With r2SCAN on HSE06 geometries, we obtain for S on N's site next to Sc on Al's site in wurtzite AlN (space group P63mc) (charge 0, spin 1/2, about Cs symmetry, nucleus: Al with 4 N at 1.85 to 1.95 Å, 2.81 Å from the atom with the most spin) (remark: rough, as it's sensitive to the k-mesh; the isotropic part lacks core polarization) an isotropic ²⁷Al hyperfine coupling a of 5.50 MHz and an axial ²⁷Al hyperfine coupling b (A∥ = a + 2b) of 0.57 MHz.